Calculated properties

compound & symmetry & case & theory & result \\
\hline
cubic Ti4As3 & I-43d, #220 & (100) surface plane & r2SCAN & work function Φ 4.17 eV \\
tetragonal Li2CN2 & I4/mmm, #139 & - & r²SCAN+rVV10 & net magnetic moment μ 0.00 Bohr magnetons per atom \\
hexagonal RbNi2In9 & P6/mmm, #191 & (10-10) surface plane, non-spin-polarized & r2SCAN & surface energy 0.55 J m-2 \\
orthorhombic TaNiPt2 & Pmmn, #59 & (100) surface plane, non-spin-polarized & r2SCAN & work function Φ 4.99 eV \\
monoclinic LiPbF5 & C2/c, #15 & - & derived from the RPA on formation and cohesion (on r²SCAN's orbitals) & random-phase approximation (RPA) formation energy E_f normalized per F atom -3.17 eV \\
MnRh2O4 & Fd-3m & - & derived from the RPA on the spins' coupling (on r²SCAN+U's orbitals) & E_FM − E_AFM for the lowest antiparallel configuration (RPA) 7 meV per magnetic atom \\
LiMgAlH6 & P321 & - & r2SCAN & mean ΔE for complete H2 loss 0.63 eV per molecule; total releasable H2 content by weight 9.41 % \\
tetragonal Zr2AlSb3 & P-4m2, #115 & - & vdW-DF-cx & E_form -0.63 eV per atom \\